Simulation summary

compound, space group, case, theory, distance between the W-C neighbours that the load stretches most (at 10% mean linear strain) [Å]
WC, P-6m2, "WC-type, equal tensile stress in all directions", r2SCAN meta-GGA, 2.414